Q: What does r2SCAN+U+rVV10 shifted to the HSE06 gap give for Sn₂TiInCl₈ [P1̄, no. 2]?
A: The theoretical E_onset − Eg is 0.22 eV, the direct optical absorption onset E_onset at 10 μm⁻¹ is 3.60 eV, the 589 nm absorption coefficient due to k-conserving transitions is 0.00 per μm and the photovoltaic efficiency limit of a 0.5 μm film from direct optical transitions is 6.6 %.

Q: What does r2SCAN+rVV10 shifted to the HSE06 gap give for RbAg2PSe2S2 [C2]?
A: The theoretical E_onset − Eg is 1.09 eV, the direct optical absorption onset E_onset at 10 μm⁻¹ is 3.46 eV, the 589 nm absorption coefficient due to k-conserving transitions is 0.091 per μm and the photovoltaic efficiency limit of a 0.5 μm film from direct optical transitions is 6.1 %.

Q: What does r2SCAN+U shifted to the HSE06 gap give for CeFe₃B₄O₁₂ [R32, no. 155]?
A: The theoretical E_onset − Eg is 0.01 eV, the direct optical absorption onset E_onset at 10 μm⁻¹ is 4.61 eV, the 589 nm absorption coefficient due to k-conserving transitions is 0.00 per μm and the photovoltaic efficiency limit of a 0.5 μm film from direct optical transitions is 6.0 %.

Q: What does r2SCAN+rVV10 shifted to the HSE06 gap give for YTbGeBr₂ [P3m1, no. 156] (remark: 4f levels left out)?
A: The theoretical E_onset − Eg is 0.46 eV, the direct optical absorption onset E_onset at 10 μm⁻¹ is 0.97 eV, the 589 nm absorption coefficient due to k-conserving transitions is 33 per μm and the photovoltaic efficiency limit of a 0.5 μm film from direct optical transitions is 9.1 %.

Task: estimate the r2SCAN+rVV10 shifted to the HSE06 gap result for SnH₂I₂ [C2/m, no. 12].
Answer: theoretical E_onset − Eg 0.54 eV, direct optical absorption onset E_onset at 10 μm⁻¹ 3.28 eV, 589 nm absorption coefficient due to k-conserving transitions 0.00 per μm and photovoltaic efficiency limit of a 0.5 μm film from direct optical transitions 6.9 %

Q: What does r2SCAN shifted to the HSE06 gap give for IrSc₃O₇ [C222₁, no. 20]?
A: The theoretical E_onset − Eg is 0.11 eV, the direct optical absorption onset E_onset at 10 μm⁻¹ is 2.02 eV, the 589 nm absorption coefficient due to k-conserving transitions is 15 per μm and the photovoltaic efficiency limit of a 0.5 μm film from direct optical transitions is 27.7 %.

Q: What does r2SCAN shifted to the HSE06 gap give for BiNa₂SbS₄ [P2/m, no. 10]?
A: The theoretical E_onset − Eg is 0.54 eV, the direct optical absorption onset E_onset at 10 μm⁻¹ is 2.57 eV, the 589 nm absorption coefficient due to k-conserving transitions is 0.71 per μm and the photovoltaic efficiency limit of a 0.5 μm film from direct optical transitions is 15.2 %.

Q: What does r2SCAN shifted to the HSE06 gap give for RuNb₃P₆O₂₄ [R3, no. 146]?
A: The theoretical E_onset − Eg is 0.03 eV, the direct optical absorption onset E_onset at 10 μm⁻¹ is 2.78 eV, the 589 nm absorption coefficient due to k-conserving transitions is 0.00 per μm and the photovoltaic efficiency limit of a 0.5 μm film from direct optical transitions is 15.9 %.

Q: What does r2SCAN+U shifted to the HSE06 gap give for Cr₂InFeO₈ [C2/m, no. 12]?
A: The theoretical E_onset − Eg is 0.04 eV, the direct optical absorption onset E_onset at 10 μm⁻¹ is 1.09 eV, the 589 nm absorption coefficient due to k-conserving transitions is 13 per μm and the photovoltaic efficiency limit of a 0.5 μm film from direct optical transitions is 30.8 %.

Q: What does r2SCAN+U shifted to the HSE06 gap give for SnSc₂FeO₆ [P1, no. 1]?
A: The theoretical E_onset − Eg is 0.68 eV, the direct optical absorption onset E_onset at 10 μm⁻¹ is 4.73 eV, the 589 nm absorption coefficient due to k-conserving transitions is 0.00 per μm and the photovoltaic efficiency limit of a 0.5 μm film from direct optical transitions is 2.3 %.

Task: estimate the r2SCAN+U shifted to the HSE06 gap result for Fe3F8·2H2O [P-1].
Answer: theoretical E_onset − Eg 0.02 eV, direct optical absorption onset E_onset at 10 μm⁻¹ 1.35 eV and 589 nm absorption coefficient due to k-conserving transitions 0.00 per μm

Task: estimate the r2SCAN shifted to the HSE06 gap result for Pu₂AgLi₃Se₆ [C2/m, no. 12].
Answer: theoretical E_onset − Eg 0.21 eV, direct optical absorption onset E_onset at 10 μm⁻¹ 1.06 eV, 589 nm absorption coefficient due to k-conserving transitions 15 per μm and photovoltaic efficiency limit of a 0.5 μm film from direct optical transitions 22.2 %

Task: estimate the r2SCAN shifted to the HSE06 gap result for K₃O₃N [I4cm, no. 108].
Answer: theoretical E_onset − Eg 0.08 eV, direct optical absorption onset E_onset at 10 μm⁻¹ 1.49 eV, 589 nm absorption coefficient due to k-conserving transitions 21 per μm and photovoltaic efficiency limit of a 0.5 μm film from direct optical transitions 22.7 %

Q: What does r2SCAN+U shifted to the HSE06 gap give for CrRbCs₂OF₅ [Fmm2, no. 42]?
A: The theoretical E_onset − Eg is 0.18 eV, the direct optical absorption onset E_onset at 10 μm⁻¹ is 4.87 eV, the 589 nm absorption coefficient due to k-conserving transitions is 0.00 per μm and the photovoltaic efficiency limit of a 0.5 μm film from direct optical transitions is 2.5 %.

Q: What does r2SCAN+rVV10 shifted to the HSE06 gap give for BiLaRb₂Te₄ [P2/m, no. 10]?
A: The theoretical E_onset − Eg is 0.24 eV, the direct optical absorption onset E_onset at 10 μm⁻¹ is 2.62 eV, the 589 nm absorption coefficient due to k-conserving transitions is 0.00 per μm and the photovoltaic efficiency limit of a 0.5 μm film from direct optical transitions is 13.8 %.

Q: What does r2SCAN+rVV10 shifted to the HSE06 gap give for Np₂CeK₃Te₆ [C2/m, no. 12]?
A: The theoretical E_onset − Eg is 0.56 eV, the direct optical absorption onset E_onset at 10 μm⁻¹ is 2.34 eV, the 589 nm absorption coefficient due to k-conserving transitions is 1.9 per μm and the photovoltaic efficiency limit of a 0.5 μm film from direct optical transitions is 14.6 %.

Task: estimate the r2SCAN+U shifted to the HSE06 gap result for V₂TiO₆ [C2/m, no. 12].
Answer: theoretical E_onset − Eg 0.04 eV, direct optical absorption onset E_onset at 10 μm⁻¹ 2.33 eV, 589 nm absorption coefficient due to k-conserving transitions 0.00 per μm and photovoltaic efficiency limit of a 0.5 μm film from direct optical transitions 16.7 %

Q: What does r2SCAN+rVV10 shifted to the HSE06 gap give for ZnAl₂Te₄ (zinc aluminum telluride) [P4̄2m, no. 111]?
A: The theoretical E_onset − Eg is 0.35 eV, the direct optical absorption onset E_onset at 10 μm⁻¹ is 3.10 eV, the 589 nm absorption coefficient due to k-conserving transitions is 0.00 per μm and the photovoltaic efficiency limit of a 0.5 μm film from direct optical transitions is 10.3 %.

Task: estimate the r2SCAN+rVV10 shifted to the HSE06 gap result for Sn₂KI₅ [I4/mcm, no. 140].
Answer: theoretical E_onset − Eg 0.42 eV, direct optical absorption onset E_onset at 10 μm⁻¹ 3.21 eV, 589 nm absorption coefficient due to k-conserving transitions 0.0093 per μm and photovoltaic efficiency limit of a 0.5 μm film from direct optical transitions 11.9 %

Task: estimate the r2SCAN+rVV10 shifted to the HSE06 gap result for HfTb₂Tl₂S₆ [C2/m, no. 12] (remark: 4f levels left out).
Answer: theoretical E_onset − Eg 0.80 eV, direct optical absorption onset E_onset at 10 μm⁻¹ 3.52 eV, 589 nm absorption coefficient due to k-conserving transitions 0.00 per μm and photovoltaic efficiency limit of a 0.5 μm film from direct optical transitions 3.6 %

Q: What does r2SCAN shifted to the HSE06 gap give for CuLuSrS₃ [Cmcm, no. 63]?
A: The theoretical E_onset − Eg is 0.76 eV, the direct optical absorption onset E_onset at 10 μm⁻¹ is 4.15 eV, the 589 nm absorption coefficient due to k-conserving transitions is 0.00 per μm and the photovoltaic efficiency limit of a 0.5 μm film from direct optical transitions is 4.3 %.

Q: What does r2SCAN shifted to the HSE06 gap give for Sr2GaSbS5 [Cmc21]?
A: The theoretical E_onset − Eg is 0.38 eV, the direct optical absorption onset E_onset at 10 μm⁻¹ is 3.19 eV, the 589 nm absorption coefficient due to k-conserving transitions is 0.00 per μm and the photovoltaic efficiency limit of a 0.5 μm film from direct optical transitions is 11.0 %.

Task: estimate the r2SCAN+rVV10 shifted to the HSE06 gap result for SbAsP₂ [Cm, no. 8].
Answer: theoretical E_onset − Eg 0.08 eV, direct optical absorption onset E_onset at 10 μm⁻¹ 1.27 eV, 589 nm absorption coefficient due to k-conserving transitions 26 per μm and photovoltaic efficiency limit of a 0.5 μm film from direct optical transitions 10.3 %

Task: estimate the r2SCAN shifted to the HSE06 gap result for NpSc₂BiO₈ [Cmmm, no. 65].
Answer: theoretical E_onset − Eg 0.00 eV, direct optical absorption onset E_onset at 10 μm⁻¹ 1.13 eV, 589 nm absorption coefficient due to k-conserving transitions 0.00 per μm and photovoltaic efficiency limit of a 0.5 μm film from direct optical transitions 27.4 %

Task: estimate the r2SCAN+rVV10 shifted to the HSE06 gap result for ordered Sr₃Sb₁.₅As₀.₅ [P2₁/c, no. 14].
Answer: theoretical E_onset − Eg 0.18 eV, direct optical absorption onset E_onset at 10 μm⁻¹ 2.03 eV, 589 nm absorption coefficient due to k-conserving transitions 15 per μm and photovoltaic efficiency limit of a 0.5 μm film from direct optical transitions 27.7 %

Q: What does r2SCAN+rVV10 shifted to the HSE06 gap give for TmHo₂Rb₃Te₆ [C2/m, no. 12] (remark: 4f levels left out)?
A: The theoretical E_onset − Eg is 1.01 eV, the direct optical absorption onset E_onset at 10 μm⁻¹ is 3.03 eV, the 589 nm absorption coefficient due to k-conserving transitions is 0.00 per μm and the photovoltaic efficiency limit of a 0.5 μm film from direct optical transitions is 3.0 %.

Task: estimate the r2SCAN+rVV10 shifted to the HSE06 gap result for Ag2AlSbTe4 [I-4].
Answer: theoretical E_onset − Eg 0.27 eV, direct optical absorption onset E_onset at 10 μm⁻¹ 1.57 eV, 589 nm absorption coefficient due to k-conserving transitions 18 per μm and photovoltaic efficiency limit of a 0.5 μm film from direct optical transitions 24.8 %

Task: estimate the r2SCAN shifted to the HSE06 gap result for AuScSnS3 [Pnma].
Answer: theoretical E_onset − Eg 1.06 eV, direct optical absorption onset E_onset at 10 μm⁻¹ 1.84 eV, 589 nm absorption coefficient due to k-conserving transitions 20 per μm and photovoltaic efficiency limit of a 0.5 μm film from direct optical transitions 6.5 %

Q: What does r2SCAN+U shifted to the HSE06 gap give for Co₃ZnRb₂F₁₂ [P1̄, no. 2]?
A: The theoretical E_onset − Eg is 0.02 eV, the direct optical absorption onset E_onset at 10 μm⁻¹ is 2.75 eV, the 589 nm absorption coefficient due to k-conserving transitions is 0.00 per μm and the photovoltaic efficiency limit of a 0.5 μm film from direct optical transitions is 18.3 %.

Q: What does r2SCAN shifted to the HSE06 gap give for Ag₂BO₂F [Cmcm, no. 63]?
A: The theoretical E_onset − Eg is 0.63 eV, the direct optical absorption onset E_onset at 10 μm⁻¹ is 5.13 eV, the 589 nm absorption coefficient due to k-conserving transitions is 0.00 per μm and the photovoltaic efficiency limit of a 0.5 μm film from direct optical transitions is 2.7 %.

Task: estimate the r2SCAN+U shifted to the HSE06 gap result for Cr₂AlBaO₈ [P1, no. 1].
Answer: theoretical E_onset − Eg 0.02 eV, direct optical absorption onset E_onset at 10 μm⁻¹ 1.58 eV, 589 nm absorption coefficient due to k-conserving transitions 1.9 per μm and photovoltaic efficiency limit of a 0.5 μm film from direct optical transitions 20.0 %

Q: What does r2SCAN+U shifted to the HSE06 gap give for RuCrSr₄O₈ [Cmmm, no. 65]?
A: The theoretical E_onset − Eg is 0.21 eV, the direct optical absorption onset E_onset at 10 μm⁻¹ is 2.18 eV, the 589 nm absorption coefficient due to k-conserving transitions is 1.3 per μm and the photovoltaic efficiency limit of a 0.5 μm film from direct optical transitions is 18.7 %.